First-principles data

Q: What does r²SCAN+rVV10 give for a hexagonal BeO(0001)B/rhombohedral Al2O3(01-12) stack, lattice match 2?
A: The separation work is 1.72 J m-2, the shortest film–substrate distance is 1.53 angstrom and the interfacial dipole is -1.00 eV.

Task: estimate the r²SCAN+rVV10 result for a film of Ce(001) on LiYF4(101) (scheelite structure) (remark: this method failed a lab check: a work of adhesion's change between two substrates).
Answer: ideal work of separation (W_sep) 0.690 J m-2, work of adhesion Wad (at most 2γ_metal) 0.693 J m-2 and equilibrium wetting angle θeq 122 degrees

Q: What does r²SCAN+rVV10 give for a cubic CoSi2(110)/oP10-CrB4(101) stack?
A: The separation work is 3.07 J m-2, the shortest film–substrate distance is 1.99 angstrom and the Φ(CoSi2) − Φ(CrB4) is -0.365 eV.

Q: What does r²SCAN+rVV10 give for Mo(110) on Ti2N(110) (anti-rutile structure)?
A: The ideal work of separation (W_sep) is 3.84 J m-2, the work of adhesion Wad (at most 2γ_metal) is 3.84 J m-2, the equilibrium wetting angle θeq is 82.1 degrees and the equilibrium interfacial distance d0 is 1.73 angstrom.

Task: estimate the r²SCAN+rVV10 result for a bcc K(100)/rock-salt KF(100) stack (remark: this method failed a lab check: work of separation).
Answer: separation work 0.178 J m-2

Q: What does r²SCAN+rVV10 give for a rhombohedral Bi2Se3(0001)/rhombohedral ZnGeO3(0001) stack?
A: The separation work is 0.418 J m-2, the shortest film–substrate distance is 2.78 angstrom and the interfacial dipole is -0.643 eV.

Q: What does r²SCAN+rVV10 give for a fluorite CaF2(110)/tetragonal SnO2(100) stack, lattice match 3?
A: The separation work is 0.797 J m-2, the shortest film–substrate distance is 1.99 angstrom and the interfacial dipole is -1.82 eV.

Task: estimate the r²SCAN+rVV10 result for a film of Au(111) on C-terminated W2C(110) (ζ-Fe2N structure).
Answer: ideal work of separation (W_sep) 2.18 J m-2, work of adhesion Wad (at most 2γ_metal) 2.18 J m-2, equilibrium wetting angle θeq 39.0 degrees and equilibrium interfacial distance d0 2.15 angstrom